At the r2SCAN on r2SCAN+rVV10 geometries level, a surface Cu atom (bonded to 9 Cu, and to Ge of the adsorbate; level with the adsorbate-free surface's top heavy atom; one of 2 alike) beside reacted GeI4 (split into GeI (on Cu) and 3 × I (on Cu)) on pristine Cu(111) (coverage = 1.14/nm2) (remark: other products may be lower) shows a Q_Bader of Cu (ground state) of -0.07 e, a Bader charge on core-ionised Cu, counting the hole's positive charge of 0.42 e and a range of initial-state Cu 2p3/2 core-level shifts among like atoms (max − min) of 0.09 eV.